Computed values

| formula | space group | case | theory | calculated direct gap Eg,dir [eV] | expt. |
|---|---|---|---|---|---|
| 6H-silicon carbide | P6₃mc | initially P63mc | SCAN | 3.552 | SiC (3C, F-43m): smallest direct gap = 6.0 eV (298 K) |